Calculated properties

## Ir8Cu2Al5Ga in Amm2
GGA-PBEsol results
formation energy: -0.61 eV per atom